compound; system; functional; remark; change in s-orbital occupation in the atomic sphere relative to the same atom in the defect-free structure
am-InGaZnO4; "In atom (with a share of the trapped electrons; neighbours O at 2.15, 2.18, 2.25 and 2.29 Å; nearest metal In at 2.82 Å; 4.57 Å from the defect) at interstitial H (charge -1; as a hydroxyl; nearest metals In at 2.5 Å, In at 2.5 Å, In at 2.6 Å, Zn at 2.9 Å and Ga at 3.1 Å)"; r2SCAN; "a learned potential made the glass; metals trap two of the electrons, and in HSE06 such forms are almost never as stable as charge +1; includes a lasting rearrangement of the glass"; 0.06